Simulation summary

HgScAu2Si2 (P-6m2), +1.5% biaxial strain in the (0001) plane | DFT (PBEsol) (remark: doubtful) | strain energy 4.213 meV/atom
orthorhombic ordered Sn0.2Ge0.8 (Imma), +2.4% biaxial strain in the (100) plane | PET-OMat-S (machine-learned potential) | strain energy 9.855 meV/atom | mean in-plane stress σ_∥ (positive = tensile) 2.473 GPa
pyrochlore Lu2V2O7, +2.4% uniaxial strain along [110], other dimensions held | MACE-MPA-0 (machine-learned potential) | strain energy 5.911 meV/atom | uniaxial stress (tension positive) 6.820 GPa
rutile germania, -0.8% uniaxial strain along [001] | DFT (r2SCAN) | strain energy 0.921 meV/atom | uniaxial stress (tension positive) -3.732 GPa